Computed values

CaZnGa (space group P-6m2) by DFT (r2SCAN) → interband ε2 (0.5 eV) 6.2, interband ε2 (0.75 eV) 15, interband ε2 (1 eV) 20, interband ε2 (1.25 eV) 13, interband ε2 (1.5 eV) 22, interband ε2 (2 eV) 19